Simulation summary

Calculations on Ga2SiO5 [Cmcm] with r²SCAN yield an atomic volume of 10.0 A^3/atom. With OFR2, we obtain for Zr3Ge3Ta2C2 [Fmmm] an atomic volume of 16.5 A^3/atom.